r2SCAN+SOC run on rhombohedral VTaW2C4 (space group R-3m) finished: formation energy = -0.2 eV per atom